Relaxed structures from a DFT study of Cu on Zn's site at the Se core of the 30° Shockley partial in ZnSe (F-43m)

They can include metastable forms and reference structures, such as a clean host or a free molecule. Learned potentials proposed many of the starting structures, and made any amorphous part.

The defect in the dipole's cell (CuSe288Zn287, net moment 1 μB), relaxed in r2SCAN:
576
Lattice="21.4935 -19.6491 0.9503 20.2659 19.6491 -1.1305 0 0 16.0278" pbc="T T T"
Se 11.007 9.371 -0.535
Zn 27.24 10.263 -0.523
Se 27.239 12.689 -0.484
Se 15.693 6.118 -0.377
Zn 24.957 6.978 -0.412
Se 17.988 9.387 -0.377
Se 24.939 9.415 -0.43
Zn 13.329 10.176 -0.437
Zn 20.301 10.21 -0.375
Se 13.354 12.655 -0.435
Se 20.311 12.663 -0.354
Zn 15.684 13.459 -0.363
Zn 22.628 13.498 -0.386
Zn 22.724 3.688 -0.267
Se 22.666 6.133 -0.349
Zn 18.003 6.929 -0.344
Se 22.658 15.945 -0.317
Zn 18.072 16.759 -0.27
Se 25.248 -0.425 -0.068
Zn 13.697 0.41 -0.053
Zn 20.609 0.408 -0.085
Zn 27.491 0.465 -0.092
Se 16.163 -3.688 0.139
Zn 18.449 -2.863 0.08
Zn 25.427 -2.884 0.122
Se 30.203 -3.631 0.232
Se 13.918 -6.962 0.323
Se 27.866 -6.955 0.25
Zn 30.186 -6.138 0.326
Zn 11.533 -2.837 0.271
Zn 9.295 -6.15 0.538
Se 9.276 -3.738 0.611
Zn 32.554 -2.918 0.573
Se 37.228 -3.722 0.66
Zn 4.716 -2.857 0.752
Se 39.685 -0.428 0.806
Se 4.782 -0.408 0.87
Se 32.767 -0.419 0.854
Zn 37.41 0.415 0.856
Cu 9.45 0.24 0.967
Zn 2.523 0.432 0.951
Se 37.58 2.864 1.058
Zn 5.129 3.668 1.198
Zn 33.082 3.798 1.201
Se 33.066 6.212 1.269
Zn 30.741 0.671 1.399
Se 9.85 2.692 1.407
Zn 7.525 6.885 1.404
Se 30.754 3.035 1.451
Se 12.17 6.047 1.541
Zn 28.413 7.036 1.458
Se 28.41 9.457 1.469
Zn 26.084 13.512 1.531
Zn 12.159 3.535 1.601
Se 26.133 6.162 1.588
Zn 14.48 6.884 1.615
Se 14.493 9.363 1.574
Se 21.467 9.396 1.626
Zn 16.812 10.182 1.624
Zn 23.773 10.231 1.581
Se 16.837 12.648 1.64
Se 23.772 12.671 1.608
Se 16.957 2.853 1.726
Se 23.9 2.858 1.745
Zn 19.251 3.67 1.747
Zn 26.16 3.728 1.662
Se 19.188 6.123 1.665
Zn 21.489 6.948 1.653
Zn 19.159 13.476 1.655
Se 19.206 15.933 1.725
Zn 21.534 16.777 1.701
Se 21.788 -0.419 1.934
Se 28.71 -0.409 1.937
Zn 17.139 0.402 1.911
Zn 24.064 0.414 1.917
Se 14.87 -0.42 1.959
Se 24.251 -16.766 2.109
Zn 19.641 -15.944 2.133
Se 19.63 -3.681 2.093
Se 26.64 -3.678 2.147
Zn 14.97 -2.861 2.128
Zn 21.928 -2.871 2.083
Se 19.702 -13.493 2.207
Se 26.663 -13.509 2.228
Zn 22.028 -12.673 2.19
Se 22.043 -10.215 2.21
Zn 17.416 -9.387 2.246
Zn 24.366 -9.412 2.228
Se 17.385 -6.946 2.223
Se 24.356 -6.946 2.191
Zn 26.676 -6.156 2.238
Zn 19.69 -6.13 2.177
Zn 28.961 -2.899 2.192
Zn 15.124 -12.638 2.29
Se 29.02 -10.27 2.319
Se 15.104 -10.207 2.324
Se 31.352 -6.959 2.349
Zn 12.748 -6.122 2.325
Se 12.698 -3.703 2.267
Zn 31.338 -9.452 2.403
Zn 10.461 -9.38 2.48
Se 10.447 -6.96 2.528
Zn 33.687 -6.186 2.514
Se 33.732 -3.702 2.579
Zn 8.117 -2.791 2.598
Se 5.823 -3.71 2.735
Zn 36.086 -2.905 2.667
Se 8.191 -0.42 2.823
Se 36.231 -0.436 2.846
Zn 40.852 0.419 2.821
Zn 5.976 0.384 2.885
Zn 33.989 0.463 2.88
Se 1.37 -0.413 2.951
Zn 36.477 3.718 3.074
Se 6.264 2.848 3.208
Se 34.15 2.889 3.183
Zn 31.912 7.031 3.291
Zn 8.681 3.489 3.377
Se 8.675 6.024 3.412
Se 29.592 6.237 3.448
Zn 29.554 3.831 3.471
Zn 10.988 6.871 3.518
Se 11.004 9.365 3.47
Zn 27.241 10.268 3.484
Se 27.237 12.694 3.521
Se 13.438 2.803 3.638
Se 15.69 6.106 3.627
Zn 24.957 6.98 3.596
Se 17.987 9.383 3.629
Se 24.94 9.417 3.577
Zn 13.326 10.173 3.568
Zn 20.3 10.209 3.631
Se 13.353 12.653 3.572
Zn 15.683 13.459 3.643
Zn 22.629 13.5 3.621
Se 27.336 2.89 3.671
Zn 15.728 3.639 3.705
Zn 22.724 3.688 3.741
Se 22.667 6.134 3.659
Zn 17.999 6.923 3.661
Se 20.312 12.663 3.653
Se 22.661 15.947 3.692
Zn 18.071 16.759 3.737
Se 11.419 -0.498 3.825
Se 20.441 2.855 3.764
Se 18.323 -0.416 3.932
Se 25.25 -0.426 3.938
Zn 20.604 0.407 3.921
Zn 27.492 0.466 3.915
Zn 13.633 0.329 3.966
Se 20.767 -16.776 4.129
Zn 23.106 -15.948 4.114
Se 16.152 -3.682 4.14
Se 23.121 -3.684 4.1
Zn 18.442 -2.863 4.085
Zn 25.428 -2.885 4.129
Se 23.173 -13.489 4.191
Zn 18.567 -12.663 4.219
Zn 25.509 -12.688 4.223
Se 18.569 -10.216 4.244
Se 25.53 -10.219 4.237
Zn 20.885 -9.4 4.214
Se 20.863 -6.947 4.184
Zn 16.212 -6.121 4.226
Zn 23.175 -6.143 4.187
Se 30.203 -3.629 4.24
Se 16.247 -13.49 4.281
Zn 13.943 -9.383 4.335
Zn 27.862 -9.431 4.304
Se 13.914 -6.954 4.322
Se 27.865 -6.947 4.256
Zn 30.187 -6.135 4.333
Zn 11.557 -2.828 4.307
Se 11.628 -10.196 4.465
Zn 9.28 -6.106 4.54
Se 9.256 -3.692 4.588
Zn 32.555 -2.917 4.581
Se 37.227 -3.723 4.667
Zn 4.719 -2.856 4.758
Se 39.684 -0.428 4.814
Se 4.797 -0.406 4.893
Se 32.769 -0.419 4.862
Zn 37.41 0.416 4.863
Zn 2.533 0.43 4.968
Se 37.58 2.864 5.065
Zn 5.111 3.684 5.192
Zn 33.082 3.798 5.208
Se 33.067 6.213 5.276
Zn 30.742 0.671 5.407
Zn 7.516 6.903 5.378
Se 9.901 2.772 5.451
Se 30.754 3.035 5.458
Se 12.185 6.089 5.544
Zn 28.412 7.036 5.464
Se 28.408 9.458 5.475
Zn 26.09 13.52 5.538
Zn 12.21 3.606 5.592
Se 26.133 6.161 5.595
Zn 14.5 6.901 5.618
Se 14.499 9.375 5.58
Se 21.468 9.398 5.633
Zn 16.818 10.188 5.629
Zn 23.774 10.236 5.587
Se 16.839 12.653 5.647
Se 23.777 12.678 5.615
Zn 10.271 0.289 5.749
Se 16.953 2.852 5.731
Zn 26.161 3.728 5.669
Se 19.186 6.124 5.672
Zn 21.488 6.949 5.66
Zn 19.161 13.478 5.662
Se 19.206 15.935 5.732
Zn 21.533 16.779 5.708
Se 23.901 2.858 5.752
Zn 19.248 3.67 5.753
Se 21.787 -0.42 5.938
Se 28.71 -0.409 5.944
Zn 17.141 0.402 5.921
Zn 24.064 0.414 5.923
Se 14.874 -0.427 5.974
Se 24.244 -16.765 6.116
Zn 19.642 -15.944 6.141
Se 19.628 -3.682 6.096
Zn 14.978 -2.865 6.146
Zn 21.927 -2.871 6.089
Se 19.703 -13.493 6.215
Se 26.657 -13.498 6.231
Zn 22.03 -12.673 6.199
Se 22.044 -10.215 6.218
Zn 24.367 -9.412 6.237
Se 17.384 -6.946 6.227
Se 24.356 -6.947 6.2
Zn 26.677 -6.157 6.247
Zn 19.689 -6.131 6.183
Se 26.64 -3.679 6.155
Zn 28.961 -2.898 6.2
Zn 15.124 -12.637 6.296
Se 29.018 -10.258 6.318
Se 15.104 -10.206 6.328
Zn 17.416 -9.387 6.252
Zn 12.75 -6.143 6.338
Se 12.709 -3.724 6.284
Zn 31.341 -9.452 6.408
Se 31.353 -6.958 6.356
Zn 10.458 -9.378 6.481
Se 10.441 -6.956 6.519
Zn 33.688 -6.186 6.521
Se 33.733 -3.702 6.587
Zn 8.157 -2.85 6.637
Se 5.839 -3.697 6.743
Zn 36.087 -2.905 6.675
Zn 40.851 0.42 6.829
Se 8.209 -0.432 6.887
Se 36.234 -0.436 6.855
Zn 5.977 0.449 6.886
Zn 33.991 0.463 6.888
Se 1.367 -0.412 6.96
Zn 36.477 3.719 7.081
Se 6.274 2.888 7.201
Se 34.151 2.889 7.19
Zn 31.91 7.032 7.296
Zn 8.674 3.621 7.38
Se 8.667 6.102 7.407
Zn 29.554 3.83 7.477
Se 29.591 6.237 7.454
Zn 11.002 6.883 7.534
Se 11.008 9.375 7.479
Zn 27.239 10.266 7.491
Se 27.237 12.692 7.528
Se 13.447 2.831 7.643
Se 15.691 6.113 7.637
Zn 24.957 6.979 7.602
Se 17.988 9.386 7.637
Se 24.939 9.416 7.584
Zn 13.33 10.178 7.577
Zn 20.301 10.21 7.638
Se 13.355 12.656 7.58
Zn 22.63 13.501 7.628
Se 27.336 2.89 7.678
Zn 15.748 3.65 7.717
Zn 22.724 3.688 7.747
Se 22.666 6.134 7.665
Zn 18.001 6.927 7.67
Se 20.313 12.664 7.66
Zn 15.685 13.46 7.651
Se 22.663 15.948 7.697
Zn 18.075 16.759 7.746
Se 20.44 2.855 7.769
Se 11.448 -0.462 7.912
Se 18.33 -0.418 7.937
Se 25.249 -0.425 7.945
Zn 20.608 0.408 7.927
Zn 27.491 0.465 7.922
Zn 13.693 0.39 7.971
Se 20.767 -16.776 8.137
Zn 23.107 -15.948 8.126
Se 16.161 -3.69 8.149
Se 23.12 -3.684 8.107
Zn 18.448 -2.864 8.092
Zn 25.427 -2.885 8.136
Se 23.175 -13.489 8.2
Zn 18.567 -12.663 8.226
Zn 25.513 -12.689 8.237
Se 25.531 -10.22 8.247
Zn 20.884 -9.4 8.222
Se 20.862 -6.947 8.191
Zn 16.214 -6.128 8.233
Zn 23.174 -6.143 8.194
Se 30.203 -3.63 8.247
Se 16.246 -13.489 8.288
Se 18.567 -10.215 8.251
Zn 13.943 -9.391 8.342
Zn 27.865 -9.44 8.316
Se 13.917 -6.964 8.333
Se 27.866 -6.953 8.265
Zn 30.186 -6.137 8.34
Zn 11.544 -2.862 8.287
Se 11.625 -10.195 8.468
Zn 9.29 -6.141 8.548
Se 9.269 -3.725 8.616
Zn 32.554 -2.918 8.588
Se 37.23 -3.722 8.675
Zn 4.722 -2.851 8.764
Se 39.69 -0.428 8.825
Se 4.805 -0.402 8.881
Se 32.767 -0.419 8.868
Zn 37.414 0.415 8.872
Zn 2.54 0.429 8.971
Zn 9.4 0.28 9.059
Se 37.581 2.864 9.073
Zn 5.123 3.675 9.215
Zn 33.082 3.799 9.215
Se 33.066 6.213 9.281
Zn 30.74 0.671 9.413
Se 9.819 2.759 9.39
Zn 7.521 6.892 9.42
Se 30.754 3.035 9.465
Zn 28.412 7.035 9.471
Se 28.409 9.456 9.481
Zn 26.084 13.512 9.547
Zn 12.175 3.534 9.608
Se 12.166 6.044 9.552
Se 26.133 6.161 9.601
Zn 14.479 6.882 9.628
Se 14.493 9.361 9.587
Se 21.466 9.396 9.64
Zn 16.812 10.181 9.637
Zn 23.772 10.231 9.595
Se 23.772 12.672 9.622
Se 16.957 2.851 9.74
Zn 26.16 3.727 9.676
Se 19.187 6.123 9.679
Zn 21.488 6.948 9.667
Se 16.838 12.648 9.654
Zn 19.161 13.476 9.669
Se 19.21 15.934 9.74
Zn 21.54 16.778 9.716
Se 23.901 2.857 9.759
Zn 19.251 3.67 9.761
Se 21.788 -0.42 9.946
Zn 17.147 0.4 9.924
Zn 24.065 0.414 9.93
Se 14.881 -0.426 9.975
Se 28.709 -0.41 9.951
Se 24.251 -16.766 10.124
Zn 19.643 -15.945 10.15
Se 19.629 -3.682 10.106
Zn 14.973 -2.868 10.143
Zn 21.927 -2.871 10.097
Se 19.703 -13.493 10.223
Se 26.661 -13.505 10.245
Zn 22.03 -12.674 10.207
Se 22.043 -10.216 10.226
Zn 24.367 -9.412 10.245
Se 17.384 -6.946 10.237
Se 24.356 -6.947 10.207
Zn 19.689 -6.131 10.19
Se 26.64 -3.679 10.161
Zn 28.961 -2.899 10.207
Zn 15.124 -12.638 10.304
Se 29.02 -10.266 10.335
Se 15.103 -10.207 10.337
Zn 17.415 -9.387 10.259
Zn 26.676 -6.157 10.253
Zn 12.75 -6.133 10.339
Se 12.704 -3.716 10.284
Zn 31.339 -9.45 10.418
Se 31.353 -6.958 10.364
Zn 10.46 -9.384 10.489
Se 10.447 -6.964 10.532
Zn 33.688 -6.185 10.528
Se 33.732 -3.702 10.593
Zn 8.131 -2.829 10.634
Se 5.826 -3.709 10.749
Zn 36.086 -2.905 10.681
Zn 40.865 0.418 10.838
Se 36.23 -0.436 10.859
Zn 6.012 0.371 10.893
Zn 33.989 0.464 10.894
Se 8.221 -0.468 10.985
Se 1.387 -0.413 10.972
Zn 36.477 3.719 11.088
Se 6.264 2.84 11.218
Se 34.149 2.89 11.197
Zn 31.911 7.03 11.303
Zn 8.666 3.5 11.409
Se 8.674 6.028 11.427
Zn 29.554 3.83 11.484
Se 29.591 6.236 11.461
Zn 10.99 6.87 11.535
Se 11.004 9.364 11.483
Zn 27.239 10.262 11.498
Se 27.237 12.687 11.535
Se 13.435 2.799 11.65
Se 15.688 6.105 11.641
Zn 24.957 6.977 11.609
Se 17.987 9.383 11.643
Se 24.938 9.415 11.591
Zn 13.326 10.173 11.581
Zn 20.3 10.209 11.645
Se 13.352 12.652 11.585
Zn 22.631 13.5 11.636
Se 27.335 2.889 11.684
Zn 15.727 3.639 11.718
Se 22.666 6.133 11.672
Zn 17.998 6.923 11.675
Se 20.313 12.663 11.668
Zn 15.683 13.458 11.657
Se 22.667 15.948 11.708
Zn 18.072 16.758 11.75
Se 11.441 -0.511 11.835
Se 20.441 2.855 11.777
Zn 22.725 3.688 11.754
Se 18.328 -0.416 11.945
Zn 20.607 0.407 11.934
Zn 27.491 0.465 11.929
Se 25.249 -0.426 11.952
Zn 13.649 0.324 11.982
Se 20.772 -16.777 12.145
Zn 23.112 -15.951 12.134
Se 23.12 -3.684 12.114
Zn 18.443 -2.864 12.1
Zn 25.428 -2.885 12.143
Se 23.175 -13.491 12.207
Zn 18.566 -12.663 12.233
Zn 25.512 -12.692 12.245
Zn 20.884 -9.4 12.229
Se 20.862 -6.947 12.198
Zn 16.211 -6.122 12.241
Zn 23.174 -6.143 12.201
Se 16.154 -3.684 12.156
Se 16.246 -13.489 12.296
Se 18.567 -10.216 12.258
Se 25.53 -10.221 12.254
Zn 13.942 -9.385 12.35
Zn 27.862 -9.434 12.323
Se 13.914 -6.957 12.339
Se 27.865 -6.949 12.272
Zn 30.186 -6.136 12.348
Se 30.203 -3.63 12.254
Zn 11.565 -2.839 12.325
Se 11.627 -10.198 12.476
Zn 9.288 -6.138 12.558
Se 9.275 -3.73 12.612
Zn 32.554 -2.917 12.595
Se 37.227 -3.724 12.68
Zn 4.727 -2.854 12.776
Se 39.684 -0.428 12.825
Se 4.831 -0.406 12.922
Se 32.767 -0.419 12.876
Zn 37.41 0.416 12.876
Zn 2.56 0.424 12.991
Se 37.581 2.864 13.079
Zn 5.125 3.667 13.218
Zn 33.081 3.799 13.222
Se 33.066 6.213 13.29
Zn 30.741 0.671 13.421
Zn 7.521 6.89 13.406
Se 9.897 2.76 13.464
Se 30.753 3.035 13.472
Zn 28.412 7.034 13.479
Se 28.409 9.454 13.489
Zn 12.207 3.599 13.608
Se 12.183 6.084 13.559
Se 26.133 6.16 13.609
Zn 14.498 6.899 13.632
Se 14.498 9.373 13.594
Se 21.467 9.397 13.647
Zn 16.817 10.187 13.643
Zn 23.774 10.232 13.601
Se 23.776 12.674 13.63
Zn 26.09 13.51 13.553
Zn 10.27 0.279 13.748
Se 16.953 2.853 13.743
Zn 26.161 3.726 13.683
Se 19.186 6.124 13.686
Zn 21.488 6.948 13.673
Se 16.838 12.652 13.66
Zn 19.16 13.476 13.675
Se 19.205 15.933 13.745
Zn 21.532 16.776 13.721
Se 23.901 2.857 13.766
Zn 19.248 3.67 13.766
Zn 17.15 0.405 13.935
Zn 24.064 0.414 13.937
Se 14.886 -0.426 13.989
Se 21.787 -0.419 13.954
Se 28.709 -0.409 13.958
Se 24.254 -16.77 14.134
Se 19.629 -3.682 14.111
Zn 21.927 -2.871 14.103
Zn 19.643 -15.944 14.155
Se 19.702 -13.493 14.229
Se 26.662 -13.511 14.249
Zn 22.029 -12.673 14.213
Se 22.043 -10.216 14.232
Se 17.383 -6.945 14.242
Se 24.356 -6.947 14.214
Zn 19.688 -6.13 14.197
Se 26.64 -3.679 14.169
Zn 14.981 -2.864 14.163
Zn 28.961 -2.899 14.214
Zn 15.123 -12.637 14.31
Se 29.02 -10.268 14.335
Se 15.102 -10.206 14.343
Zn 17.414 -9.386 14.266
Zn 24.367 -9.413 14.252
Zn 26.676 -6.157 14.262
Se 12.713 -3.722 14.306
Zn 31.34 -9.456 14.424
Se 31.353 -6.961 14.37
Zn 12.752 -6.141 14.356
Zn 10.461 -9.389 14.497
Se 10.448 -6.969 14.54
Zn 33.688 -6.187 14.534
Se 33.732 -3.703 14.6
Zn 8.166 -2.896 14.651
Zn 36.086 -2.906 14.688
Se 5.838 -3.707 14.76
Zn 40.848 0.42 14.838
Se 36.232 -0.437 14.866
Zn 6.009 0.425 14.942
Zn 33.99 0.463 14.901
Se 8.246 -0.486 14.966
Se 1.364 -0.414 14.967
Zn 36.476 3.719 15.094
Se 6.296 2.867 15.224
Se 34.15 2.889 15.204
Zn 31.911 7.031 15.312
Zn 8.708 3.577 15.441
Se 8.675 6.073 15.429
Zn 29.554 3.83 15.492
Se 29.591 6.237 15.469
Zn 11.001 6.878 15.552
Se 13.449 2.846 15.659
Se 27.336 2.89 15.692
Zn 15.751 3.656 15.73
Se 20.44 2.856 15.783
Se 11.459 -0.441 15.886
Se 18.33 -0.416 15.955
Zn 23.109 -15.949 16.139
Se 23.119 -3.683 16.121
Se 20.769 -16.776 16.151
Se 23.175 -13.49 16.213
Zn 18.566 -12.663 16.239
Zn 25.514 -12.693 16.25
Zn 20.883 -9.4 16.235
Se 20.861 -6.946 16.204
Zn 16.215 -6.126 16.249
Zn 23.174 -6.142 16.208
Se 16.245 -13.489 16.302
Se 18.567 -10.215 16.265
Se 25.531 -10.223 16.26
Zn 27.865 -9.442 16.33
Zn 13.943 -9.389 16.359
Se 11.626 -10.197 16.487
